DFT results

| compound | space group | method | volume-normalized absorption cross section of a small nanosphere in water (400–700 nm) [μm²/μm³] | volume-normalized absorption cross section of a small nanosphere in water (700–1350 nm) [μm²/μm³] |
|---|---|---|---|---|
| Hf₄GeSiC₂ | #187 | r²SCAN | 13 | 7.4 |